Simulation summary

* ordered PtS₀.₄Se₀.₆Te (No. 156): r2SCAN+D3(BJ) lattice constant a 3.870 Å, c lattice constant 25.28 Å
* ordered Ga₀.₂Al₀.₈As₀.₄Sb₀.₆ (No. 8), (010) surface plane, 6.3 Å thick layer: MACE-MPA-0 (machine-learned potential) surface formation energy 0.5 J/m^2
* AgAuPt₂Sc₄ (No. 166), (112̄0) surface plane, 9.3 Å thick layer: r2SCAN meta-GGA nearest-neighbor distance averaged over all atoms 2.756 Å, film thickness measured between the outermost atomic centers 7.154 Å, shortest interatomic distance d_min 2.629 Å
* Al₃PtFe₂ (No. 123), (110) surface plane, 8.2 Å thick layer: DFT (PBEsol) electronic DOS in a window of about ±0.2 eV centered on the Fermi energy 0.683 states/eV per atom, spin polarization near the Fermi level -48.82 %, highest spin magnetic moment among all atomic sites 1.913 μ_B